Fe5Co6Pt (space group Pmmm, no. 47), [100]–[001] shear strain: +1.8% by EAM (force field) → ΔE vs. the undeformed cell 1.503 meV/atom, shearing stress 2.352 GPa